Simulation summary

| Formula | Space group | Case | Method | Result |
|---|---|---|---|---|
| ordered AlP0.8As0.2 | R3m, No. 160 | - | PET-MAD-S 1.6 (machine-learned potential) | B_0 77 GPa |
| FeC2N2Te2 | C2/m | - | rev-vdW-DF2 | formation energy 0.30 eV/atom |
| SnGeO4 | P-421m | - | r2SCAN | ΔE relative to the Cmmm configuration -10.05 meV/atom |
| ordered Si1.5Ge0.5C | P3m1, No. 156 | at 20 GPa | MACE-MPA-0 (machine-learned potential) | cell volume per atom 11.8 Å^3/atom |